When Cl$_{12}$FeSc$_{7}$ (R$\bar{3}$) is calculated with DFT-r2SCAN, the CBM effective mass is 15.00 m₀.
We ran DFT-r2SCAN on Ba2OF2 (Ibam) and found that its CBM effective mass is 0.59 m₀.
When Mg$_{2}$Rb$_{2}$S$_{2}$Se (C2/m) is calculated with r²SCAN+rVV10, the CBM effective mass is 0.33 m₀.
When Ag$_{2}$Cl$_{8}$NaSn (P2/m) is calculated with r²SCAN+rVV10, the CBM effective mass is 4.90 m₀.
We ran r²SCAN+U on Mn$_{2}$O$_{5}$P (P$\bar{1}$) and found that its CBM effective mass is 9.70 m₀.
We ran r²SCAN+rVV10 on Cs$_{5}$HI$_{4}$ (I4) and found that its CBM effective mass is 0.84 m₀.
We ran r²SCAN+rVV10 on MgMoO$_{4}$ (C2/c) and found that its CBM effective mass is 2.70 m₀.
When Cl$_{5}$Na$_{2}$Y (Cmcm) is calculated with r²SCAN+rVV10, the CBM effective mass is 2.30 m₀.